Computed values

Within r2SCAN+rVV10, the (21-32) surface plane of Cu2Pd3Sr in #191 is found to have an electron work function of 4.0 eV.
Within r2SCAN, the (001) surface of ε-Cu3Sn in Pmmn is found to have an electron work function of 4.6 eV.
The (0001) surface of KAg in R-3m was studied in r2SCAN+rVV10, where its electron work function equals 2.2 eV.
Within LDA, the (10-12) surface plane of Ru2B3 in #194 is found to have an electron work function of 5.2 eV.
Within RPBE, the (100) surface of Ru4ZnP2 in Pnma is found to have an electron work function of 4.5 eV.
Within r2SCAN, the (105) surface of Nb5V2 in I4/mmm is found to have an electron work function of 4.4 eV.
The (301) surface plane of MgDy2Si2 in #127 was studied in r2SCAN, where its electron work function equals 3.6 eV.
Within r2SCAN, the (001) surface plane of NbBa2O4 in #139 is found to have an electron work function of 2.3 eV.
The (211) surface plane of Au3Mg2 in #139 was studied in r2SCAN, where its electron work function equals 4.0 eV.
Within r2SCAN, the (010) surface of Y6RhAg5 in Cmmm is found to have an electron work function of 3.3 eV.
The (110) surface plane of Al4FeMn3 in #123 was studied in r2SCAN, where its electron work function equals 4.5 eV.
The (121) surface plane of Zr2O in #60 was studied in r2SCAN, where its electron work function equals 3.6 eV.